Calculated properties

compound  space group  case  method  result
CuInO3(11-20) slab  R3m  t_film = 10.2 Å  r²SCAN  average nearest-neighbor distance 1.897 angstrom; slab thickness between the outermost nuclei 8.679 angstrom; min. internuclear distance 1.810 angstrom
MgSc6Ir5(0 0 1) slab  Immm  t_film = 13.7 Å  r²SCAN  average nearest-neighbor distance 2.735 angstrom; slab thickness between the outermost nuclei 11.91 angstrom; min. internuclear distance 2.642 angstrom
Ti4Ru5Si(1 0 1) slab  P4/mmm  t_film = 11.9 Å  r²SCAN  average nearest-neighbor distance 2.514 angstrom; slab thickness between the outermost nuclei 11.26 angstrom; min. internuclear distance 2.376 angstrom
ZrSnS2Se2  Pmn21  sheet, 2 layers  rVV10  average nearest-neighbor distance 2.588 angstrom; thickness between the outermost atoms 9.294 angstrom; mean spacing of neighbouring layers 6.038 angstrom
Ni8SnAs2(1 0 0) slab  P-1  t_film = 8.2 Å  r²SCAN  average nearest-neighbor distance 2.335 angstrom; slab thickness between the outermost nuclei 7.360 angstrom; min. internuclear distance 2.249 angstrom
Ca2LaTaO6  C2/m  (010) surface, 5.9 Å film  HSE  average nearest-neighbor distance 2.074 angstrom; slab thickness between the outermost nuclei 4.753 angstrom; min. internuclear distance 1.834 angstrom
YAl(0 0 1) slab  Cmcm  t_film = 11.0 Å  GGA-PBEsol  average nearest-neighbor distance 2.890 angstrom; slab thickness between the outermost nuclei 8.959 angstrom; min. internuclear distance 2.701 angstrom
ordered CaSnAs0.5P0.5(1 1 0) slab  P4mm  t_film = 11.8 Å  r²SCAN  average nearest-neighbor distance 2.636 angstrom; slab thickness between the outermost nuclei 9.246 angstrom; min. internuclear distance 2.442 angstrom
HfVGe(1 0 0) slab  P4/nmm  t_film = 3.7 Å  r²SCAN  average nearest-neighbor distance 2.561 angstrom; slab thickness between the outermost nuclei 2.150 angstrom; min. internuclear distance 2.465 angstrom
Ga4AlN2P3(11-20) slab  R3m  t_film = 5.4 Å  r²SCAN  average nearest-neighbor distance 2.058 angstrom; slab thickness between the outermost nuclei 4.358 angstrom; min. internuclear distance 1.797 angstrom
Li2Ta3N5(0 0 1) slab  C2/m  t_film = 9.6 Å  r²SCAN  average nearest-neighbor distance 2.034 angstrom; slab thickness between the outermost nuclei 8.797 angstrom; min. internuclear distance 1.881 angstrom
Sc2TiZn3  P4/mmm  (110) surface, 4.6 Å film  r²SCAN  average nearest-neighbor distance 2.652 angstrom; slab thickness between the outermost nuclei 2.755 angstrom; min. internuclear distance 2.578 angstrom